La2Ni3PdAs4 (C222) | r2SCAN (remark: doubtful: the cell and its end members may not have kept one structure) | ΔH_mix relative to LaNi2As2 (I4/mmm) and LaPd2As2 (I4/mmm) 18.90 meV per atom